First-principles data

When a neutral Sc_Zn center in Cr1 O4 Sc1 Zn1 (Imma, no. 74) (28-atom cell, from the pure elements) is calculated with HSE06 (remark: doubtful: it includes the strain energy of another functional's geometry), the ΔEf is -2.38 eV.

When a neutral V_Pt center (site 4 of 7) in Ge2 Pd1 Pt7 Si6 (Pm, no. 6) (32-atom cell, from the pure elements) is calculated with HSE06 (remark: doubtful: it includes the strain energy of another functional's geometry), the ΔEf is 2.50 eV.